Calculated properties

formula  symmetry  system  experimental value  theory  remark  result
Co3IrNa4Te8  R-3m  -  -  r²SCAN  -  energy of formation -0.30 eV per atom
Li2SnGeSe4  Cm  -  -  SevenNet-0 (machine-learned potential)  doubtful: it relaxed to a cell whose proportions differ from the given one's by over 8%  bulk modulus 16 GPa
S3Ti2  R-3  -  -  GFN1-xTB (tight binding)  doubtful: it relaxed to a cell whose proportions differ from the given one's by over 8%  volume 17.8 Å³ per atom
Ga5In2P7  R3m  +4.5% uniaxial strain along [0001], other dimensions held  -  PBEsol  -  mean electron mass 0.06 electron masses
CdCu2O4  I41/a  -  -  LDA  -  calculated smallest direct gap 0.322 eV
B2 BaS  -  at 1.5 GPa  BaS (Fm-3m) at ambient pressure: band gap = 4.0 eV  DD-r2SCANH  -  calculated band gap 2.77 eV
Mg3O8P2  Cmce  -2% biaxial strain in the (001) plane  -  r²SCAN  doubtful  hole mass (harmonic mean over directions) 2.375 m_e
MgPb3S4  P4/mmm  +3% biaxial strain in the (001) plane, other dimensions held  -  PBEsol  -  hole mass (harmonic mean over directions) 0.122 m_e; energy relative to the unstrained cell 19.54 meV/atom; mean in-plane stress, positive in tension 4.008 GPa